Calculated properties

Q: What does transition-state theory on rev-vdW-DF2//r2SCAN+rVV10 give for the reaction SiMe3(NMe2) → SiMe3* + NMe2* (SiMe3(NMe2) = (dimethylamino)trimethylsilane) on Mo(110), with half a layer of O in threefold hollows (2×1) (1.12 nm² cell, gas at 10 Pa) (remark: this method missed its lab check on sticking probabilities; the product can fall back, so it assumes a further step that takes 1 s)?
A: The log10 of the net rate per site in s⁻¹ at 150 °C, ignoring competing reactions is -2.3, the log10 of the net rate per site in s⁻¹ at 250 °C, ignoring competing reactions is -2.6, the log10 of the net rate per site in s⁻¹ at 350 °C, ignoring competing reactions is -4.1 and the log10 of the net rate per site in s⁻¹ at 450 °C, ignoring competing reactions is -5.6.